| Compound | Symmetry | Case | experiment | Functional | Remark | Result |
|---|---|---|---|---|---|---|
| monoclinic Al3Se2S | Cm, monoclinic | - | - | PBE+D3(BJ) | - | ρ_calc 3.193 g/cm^3; mean nearest-neighbour distance 2.381 Å; lattice parameter a 16.25 Å; b-axis lattice constant 3.670 Å; unit-cell parameter c 11.75 Å; β (conventional cell) 126.5 degrees |
| KLaFeTaO6 | F-43m | - | - | DFT (PBEsol) | doubtful: the cells may be in different spin or electronic states, so their differences needn't come from the stated change | ρ_calc 6.848 g/cm^3; mean nearest-neighbour distance 2.137 Å; lattice parameter a 7.913 Å |
| cubic iron palladium | Pm-3m, cubic | - | - | DFT (PBEsol) | not the ground state | ρ_calc 9.994 g/cm^3; mean nearest-neighbour distance 2.597 Å; lattice parameter a 2.999 Å; d_min(Pd–any atom) 2.597 Å |
| tetragonal Cd2SSe | P4/mmm, tetragonal | - | - | rev-vdW-DF2 | - | ρ_calc 6.392 g/cm^3; mean nearest-neighbour distance 2.793 Å; lattice parameter a 3.950 Å; unit-cell parameter c 5.591 Å; average nearest-neighbor distance at the 3-coordinate Cd site 2.793 Å |
| FeOCl-type zirconium chloronitride | - | - | - | PBE+D3(BJ) | - | ρ_calc 3.984 g/cm^3; mean nearest-neighbour distance 2.296 Å; lattice parameter a 3.529 Å; b-axis lattice constant 4.124 Å; unit-cell parameter c 8.059 Å; average nearest-neighbor distance at the 2-coordinate Cl site 2.608 Å |
| trigonal Cd2Mg2S3Se | P3m1, trigonal | - | - | DFT (PBEsol) | - | ρ_calc 3.793 g/cm^3; mean nearest-neighbour distance 2.496 Å; lattice parameter a 4.123 Å; unit-cell parameter c 13.34 Å; average nearest-neighbor distance at the 4-coordinate Mg site 2.510 Å |
| L12 Pt3Ag | - | - | a = 3.9 Å (AuCu3 I type (L1_2)) | DFT (PBEsol) | - | ρ_calc 18.82 g/cm^3; mean nearest-neighbour distance 2.786 Å; lattice parameter a 3.940 Å; average nearest-neighbor distance at the 12-coordinate Ag site 2.786 Å |
| Ti5CN4 | R-3m | - | - | DFT (PBE) | - | ρ_calc 5.257 g/cm^3; mean nearest-neighbour distance 2.126 Å; lattice parameter a 3.016 Å; unit-cell parameter c 36.98 Å; average nearest-neighbor distance at the 6-coordinate Ti site 2.133 Å |
| Sc3InGaN5 | R3m | - | - | DFT (PBE) | - | ρ_calc 5.632 g/cm^3; mean nearest-neighbour distance 2.242 Å; lattice parameter a 3.212 Å; unit-cell parameter c 38.56 Å; average nearest-neighbor distance at the 6-coordinate Ga site 2.206 Å |
| orthorhombic RuIr | Cmmm, orthorhombic | - | - | DFT (PBEsol) | - | ρ_calc 17.17 g/cm^3; mean nearest-neighbour distance 2.660 Å; lattice parameter a 2.672 Å; b-axis lattice constant 4.601 Å; unit-cell parameter c 4.615 Å; average nearest-neighbor distance at the 10-coordinate Ir site 2.665 Å |
| Mn6AlSi | Pm-3 | - | - | DFT (PBE) | - | ρ_calc 7.117 g/cm^3; mean nearest-neighbour distance 2.271 Å; lattice parameter a 4.477 Å; average nearest-neighbor distance at the 14-coordinate Mn site 2.602 Å |
| tetragonal Hf2Li | I4/mmm, tetragonal | - | - | DFT (PBEsol) | - | ρ_calc 9.904 g/cm^3; mean nearest-neighbour distance 3.001 Å; lattice parameter a 3.131 Å; unit-cell parameter c 12.45 Å; average nearest-neighbor distance at the 12-coordinate Li site 3.089 Å |
| tetragonal KLaZr2O6 | P4/mmm, tetragonal | - | - | DFT (PBEsol) | - | ρ_calc 5.446 g/cm^3; mean nearest-neighbour distance 2.217 Å; lattice parameter a 4.093 Å; unit-cell parameter c 8.306 Å; average nearest-neighbor distance at the 12-coordinate La site 2.773 Å |
| gamma-cobalt(II) orthosilicate | - | (110) biaxial strain, ε = +0.8% | unstrained Co2SiO4 (γ (spinel), Fd-3m): density = 5.173 g/cm³ (296 K, X-ray diffraction) | DFT (PBEsol) | - | ρ_calc 5.281 g/cm^3; mean nearest-neighbour distance 1.775 Å; shortest bond length from Co to its first coordination sphere 2.067 Å; longest Co–X distance (X = first-shell neighbor) 2.090 Å; strain component in the direction normal to (110) -0.798 % |
| RbGaOSe | Pmm2 | - | - | DFT (PBEsol) | - | ρ_calc 4.453 g/cm^3; mean nearest-neighbour distance 2.246 Å; lattice parameter a 3.335 Å; b-axis lattice constant 3.996 Å; unit-cell parameter c 7.001 Å; average nearest-neighbor distance at the 2-coordinate Rb site 2.686 Å |
| tetragonal lead zirconate titanate 50/50 | P4/mmm, tetragonal | Pmmm initial structure | - | r2SCAN meta-GGA | - | ρ_calc 8.066 g/cm^3; mean nearest-neighbour distance 2.149 Å; lattice parameter a 4.072 Å; unit-cell parameter c 8.062 Å; d_min(Pb–any atom) 2.787 Å |